1. a single Fe adatom on W(100): r²SCAN+rVV10 (remark: the slab's magnetism may be an artefact) d$_{TS}$(ad–W), shortest, lowest-barrier hop 2.42 Å, vertical distance above the clean surface's outermost atom at the saddle of the minimum-barrier hop 1.50 Å, Bader charge at the saddle point of the lowest-barrier hop 0.02 e, absolute Hirshfeld spin moment of the adatom at the saddle point of the easiest hop 3.11 Bohr magnetons